DFT results

RhCo$_{3}$Nb$_{4}$ [Fmm2] | mBEEF (remark: doubtful: it includes the strain energy of another functional's geometry) | energy of mixing from NbRh and NbCo in the Pmma structure: 27.79 meV/atom
In$_{9}$Cu$_{11}$ [P2/m], Pb substitutional on In (site 1 of 5), sublattice concentration 1/18 | DFT-HSE06 (remark: doubtful) | substitution energy: 0.72 eV
Al$_{5}$Co [P$\bar{3}$m1], Pb substitutional on Al (site 2 of 3), sublattice concentration 1/20 | DFT-HSE06 | density of states within about 0.4 eV of the Fermi level: 0.371 states/eV per atom
Ni$_{4}$Co$_{2}$Fe(11$\bar{2}$0) [R3m], slab thickness = 6.1 Å | MACE-MPA-0 (machine-learned potential) | surface energy: 2.54 J/m2
BaTiO$_{3}$ (barium titanate) [C222$_{1}$], Na substitutional on Ba (site 2 of 2), sublattice concentration 1/6 | PBEsol+U | net spin moment of the cell: 0.998 μB | largest spin moment on one atom: 0.443 μB
LaHf2Ir2 [I4/mmm], (100) surface, 6.7 Å film | DFT (LDA) | density of states within about 0.2 eV of the Fermi level: 1.081 states/eV per atom
ZnGaNO [Pmc21] | DFT-r2SCAN | volume: 11.7 Å³/atom
Li2CaAg2As2 [R-3m], (10-11) surface, 7.5 Å film | DFT-HSE06 | ionization energy: 3.70 eV
PdSrP(1 0 0) [I4$_{1}$md], slab thickness = 10.5 Å | BLYP (remark: doubtful: it includes the strain energy of another functional's geometry) | surface energy: 0.77 J/m2
AuNdSb$_{2}$ [P4/nmm] | BEEF-vdW (remark: doubtful: it includes the strain energy of another functional's geometry) | formation energy: -0.65 eV/atom
anti-ThCr2Si2-type BiLa$_{2}$O$_{2}$, Ag substitutional on Bi, sublattice concentration 1/5 | DFT-r2SCAN | lattice constant a: 4.095 Å | lattice constant c: 13.91 Å | mean distance from the doped site to its 20 nearest neighbours: 3.893 Å | change in volume per atom: -1.414 %
NbAgRb$_{2}$S$_{4}$(0 1 0) [Fddd], slab thickness = 16.9 Å | DFT-PBEsol | surface energy: 0.23 J/m2